1. V-Rh-Pt compound VRh$_4$Pt$_4$ (space group I4/mmm), (211) facet: DFT-r2SCAN surface energy 2.48 J/m^2
2. barium zinc nitride Ba$_2$ZnN$_2$ (space group I4/mmm), (101) facet: r²SCAN+rVV10 surface energy 0.74 J/m^2
3. cesium vanadium chloride Cs$_2$VCl$_6$ (space group Fm$\bar{3}$m), (211) facet: DFT-r2SCAN surface energy 0.16 J/m^2
4. ordered LiIn$_{0.5}$Al$_{0.5}$Te$_2$ (space group I$\bar{4}$), (102) facet: DFT-r2SCAN surface energy 0.39 J/m^2
5. inverse perovskite Sc$_3$AlN, (110) facet: DFT-r2SCAN surface energy 1.93 J/m^2
6. Li$_2$SrGeTe$_4$ (space group I$\bar{4}$2m), (110) facet: DFT-r2SCAN surface energy 0.33 J/m^2
7. Pd2NdO4 (space group I41/a), (211) face: DFT-r2SCAN surface energy 1.36 J/m^2
8. Li$_3$SbO$_4$ (space group P2/c), (010) facet: r²SCAN+rVV10 surface energy 1.14 J/m^2
9. Li$_2$EuSiS$_4$ (space group I$\bar{4}$2m), (110) facet: DFT-r2SCAN surface energy 0.57 J/m^2
10. lithium copper cobalt oxide Li$_2$CuCoO$_4$ (space group Imma), (110) facet: DFT-r2SCAN surface energy 1.02 J/m^2
11. Ag$_2$CdGeO$_4$ (space group I$\bar{4}$), (001) facet: DFT-r2SCAN surface energy 0.58 J/m^2
12. indium selenide In$_5$Se$_8$ (space group F$\bar{4}$3m), (100) facet: r²SCAN+rVV10 surface energy 0.21 J/m^2
13. In$_2$Se$_2$S (space group I4$_1$md), (310) facet: r²SCAN+rVV10 (remark: perhaps lowered by a distortion) surface energy 0.50 J/m^2
14. zirconium silicide Zr$_3$Si$_2$ (space group P4/mbm), (310) facet: DFT-r2SCAN surface energy 2.14 J/m^2
15. NaTl (space group Cmcm), (311) surface: r²SCAN+rVV10 surface energy 0.42 J/m^2
16. barium vanadium sulfide Ba$_2$VS$_4$ (space group P2$_1$/m), (101) facet: r²SCAN+rVV10 surface energy 0.48 J/m^2